First-principles data

compound, case, functional, remark, result
bare TiN(100), "tetrakis(tert-butoxo)hafnium adsorbed, 1.78 nm² cell", transition-state theory on optB88-vdW//r2SCAN+rVV10, not checked against measurements, Arrhenius parameter E_a of molecular desorption at 250 °C 3.40 eV; log10 of the molecular desorption rate constant in s⁻¹ at 150 °C -15.3; log10 of the molecular desorption rate constant in s⁻¹ at 250 °C -7.5; log10 of the molecular desorption rate constant in s⁻¹ at 350 °C -2.2; log10 of the molecular desorption rate constant in s⁻¹ at 450 °C 1.5
amorphous HfO₂ with 6.7 OH/nm², "reaction O-H* + Hf(NO3)4 → O-Hf(NO3)3* + HNO3 at a full inhibitor layer of aniline (bound by aniline + OH* → C6H6N* + H2O; 4.2 per nm²), 1.19 nm² surface unit cell", optB88-vdW//r2SCAN+rVV10, "not checked against measurements; a surface atom is drawn up, over an unknown barrier; one patch of a glass that a learned potential made", reaction energy from the separated reactants to the separated products 1.87 eV
"methylated amorphous SiO2 (a model of SiOCH), with 2.8 Si-CH3 and 1.4 OH per nm²", "inhibitor layer of phenylphosphonic acid (bound by PhPO3H2 + OH* → PC6H6O3* + H2O), 1.45 nm² cell", ωB97M-V//r2SCAN+rVV10, r2SCAN+rVV10 missed its lab check on layers' densities and losses; another form might fill its gaps; one patch of a glass that a learned potential made; the slab may have a lower form, reaction energy per added molecule from 0 to 0.7 per nm² -0.56 eV